First-principles data

Q: What does SevenNet-0 (machine-learned potential) give for orthorhombic CoPTe in Pca2₁?
A: The volume per atom is 16.5 Å3/atom.

Task: estimate the BLYP result for a tetragonal Cs₂AuBr₇(100) slab in I4/mmm (8.0-Å-thick slab).
Answer: electron affinity 4.59 eV

Q: What does DFT (PBEsol) give for cubic Cs₂ThI₆ in Fm-3m?
A: The volume per atom is 46.7 Å3/atom.

Task: estimate the HSE06 hybrid DFT result for an orthorhombic Ni₃AsS(110) slab in Pmc2₁ (9.5-Å-thick slab) (remark: doubtful: it includes the strain energy of another functional's geometry).
Answer: γ_surf 0.81 J m-2

Q: What does r2SCAN meta-GGA give for the (010) surface of La6NO5 in C2/m (5.4 Å film)?
A: The average nearest-neighbour interatomic distance is 2.483 Å, the z_max − z_min of the slab's atomic positions is 3.552 Å and the shortest nearest-neighbor distance is 2.436 Å.

Q: What does PET-OMat-S (machine-learned potential) give for orthorhombic Ir₄AgRh₂ in Amm2?
A: The formation enthalpy is 0.17 eV/atom.

Q: What does HSE12s give for a rhombohedral Ti₂VMoC₄(11-20) slab in R3m (4.5-Å-thick slab)?
A: The density of electronic states g(E) within roughly 0.2 eV on either side of the Fermi level is 0.296 states/eV per atom.

Task: estimate the DFT (PBEsol) result for orthorhombic K₂VCl₃F in Immm (remark: not the ground state).
Answer: largest on-site spin moment 2.282 Bohr magnetons

Task: estimate the vdW-DF-C09 result for a neutral Ge vacancy (site 2 of 4) in Ge4SSe3 in Pc (32-atom cell, from the pure elements) (remark: doubtful: it includes the strain energy of another functional's geometry).
Answer: formation energy E_f 1.62 eV

Q: What does r2SCAN meta-GGA give for a neutral Se vacancy (V_{Se}) in a sheet of Ta₂Te₂Se (30-atom host supercell) (remark: doubtful)?
A: The work function is 4.68 eV.

Task: estimate the r2SCAN meta-GGA result for a hexagonal Fe₂Ge(10-10) slab in P-62m (22.8-Å-thick slab).
Answer: magnetization M 1.58 μ_B/atom

Task: estimate the DFT (PBEsol) result for tetragonal TaNb₈ in I4/mmm.
Answer: density of electronic states g(E) within roughly 0.4 eV on either side of the Fermi level 1.386 states/eV per atom

Q: What does r2SCAN meta-GGA give for a neutral S vacancy (V_{S}) (site 2 of 2) in monoclinic Y₄SiSeS₂ in P2/m (32-atom host supercell)?
A: The average outward relaxation of the first-neighbor shell around the defect is 0.024 Å and the maximum atomic displacement in the host lattice is 0.036 Å.

Q: What does rVV10 give for neutral antisite Te on the I sublattice (Te_{I}) in monoclinic InTeI in C2/m (36-atom host supercell) (remark: doubtful)?
A: The calculated largest energy gap near the Fermi level is 0.479 eV.

Task: estimate the HSE06 hybrid DFT result for Sb substituting for Sc in ScZrS in P4/nmm (1 in 8).
Answer: density of electronic states g(E) within roughly 0.4 eV on either side of the Fermi level 0.432 states/eV per atom

Q: What does r2SCAN meta-GGA give for S-site Se (Se_{S}) (site 1 of 3) in orthorhombic AgCu₂PS₄ in Pmn2₁ (1 of 16 replaced)?
A: The substitution energy is 0.39 eV.

Q: What does DFT-LDA give for the (110) surface of half-Heusler TiRhSb in F-43m (8.6 Å film)?
A: The electron affinity is 4.35 eV.

Q: What does vdW-DF-cx give for a neutral Se vacancy (site 3 of 3) in Ba2ZnSe3 in Pnma (48-atom cell, from the pure elements) (remark: doubtful: it includes the strain energy of another functional's geometry)?
A: The formation energy E_f is 4.27 eV.

Q: What does DFT (PBEsol) give for rhombohedral Rh₂Co₅ in R-3m?
A: The single-crystal elastic constant C33 is 454.0 GPa, the single-crystal elastic constant C44 is 102.3 GPa, the largest on-site spin moment is 1.793 Bohr magnetons, the Hill-averaged Poisson ratio is 0.281, the longitudinal sound speed in the polycrystalline material is 6.283 km s⁻¹ and the polycrystalline transverse sound velocity is 3.466 km s⁻¹.

Q: What does HSE06 hybrid DFT give for SnSi6CGe6 in Cm?
A: The density of electronic states g(E) within roughly 0.4 eV on either side of the Fermi level is 0.051 states/eV per atom.

Task: estimate the r2SCAN+rVV10 result for an orthorhombic TaPt₂Ni(100) slab in Pmmn (11.0-Å-thick slab).
Answer: work function 5.08 eV

Task: estimate the DFT-LDA result for a neutral Ca vacancy (V_{Ca}) in tetragonal Ca₂CoIn₈ in P4/mmm (33-atom host supercell).
Answer: density of electronic states g(E) within roughly 0.4 eV on either side of the Fermi level 0.520 states/eV per atom

Q: What does vdW-DF2 give for tetragonal SrIrGe₃ in I4mm?
A: The density of electronic states g(E) within roughly 0.4 eV on either side of the Fermi level is 0.367 states/eV per atom.

Task: estimate the HSE06 hybrid DFT result for a neutral Mg vacancy (V_{Mg}) in tetragonal Ba₃CaMg₂ in P4/mmm (24-atom cell, chemical potentials of the pure elements) (remark: doubtful: it includes the strain energy of another functional's geometry).
Answer: formation energy E_f 0.63 eV

Task: estimate the HSE12 result for a monoclinic CaV₂O₆(110) slab in C2/c (14.0-Å-thick slab).
Answer: IP 8.21 eV

Q: What does r2SCAN+D4 give for Br-site Se (Se_{Br}) (6-fold site) in tetragonal CsLi₂BaBr₅ in P4/mmm (1 of 20 replaced)?
A: The total spin magnetic moment of the cell is 1 Bohr magnetons and the largest on-site spin moment is 0.564 Bohr magnetons.

Q: What does DFT (PBEsol) give for orthorhombic Hf₃Se in Cmcm?
A: The lowest zone-centre optic mode frequency (negative when imaginary) is 70.42 cm-1.

Task: estimate the HSE06 hybrid DFT result for orthorhombic Mg₃SSe₂ in Immm.
Answer: volume per atom 19.4 Å3/atom

Q: What does r2SCAN+SOC give for Ga-site Si (Si_{Ga}) (12-fold site) in hexagonal YCu₄Ga₆ in P-6m2 (doped with 8.33% silicon)?
A: The density of electronic states g(E) within roughly 0.4 eV on either side of the Fermi level is 0.286 states/eV per atom.

Task: estimate the HSE06 hybrid DFT result for a (001) film of ScZr2Fe (about 8 Å thick (on the ordered crystal's own axes), with Co for the outermost Fe).
Answer: density of electronic states g(E) within roughly 0.2 eV on either side of the Fermi level 0.547 states/eV per atom, electron spin polarization in an energy window around E_F 7.27 % and largest on-site spin moment 1.876 Bohr magnetons

Task: estimate the DFT (PBEsol) result for tetragonal TiPd₅Cu₂ in I4/mmm.
Answer: single-crystal elastic constant C33 233.0 GPa, single-crystal elastic constant C44 116.4 GPa, Hill-averaged Poisson ratio 0.327, longitudinal sound speed in the polycrystalline material 5.278 km s⁻¹, polycrystalline transverse sound velocity 2.675 km s⁻¹ and elastic-constant Debye temperature T_D 372.6 K

Q: What does HSE06 hybrid DFT give for a (10-10) film of AlSiO3 (about 8 Å thick (on the ordered crystal's own axes), with Se for the outermost O)?
A: The calculated E_g (direct) is 3.679 eV.